Calculated properties

When orthorhombic Tl2MgCl4 (Pbam) is calculated with r2SCAN meta-GGA, the volume per atom is 27.5 Å^3/atom.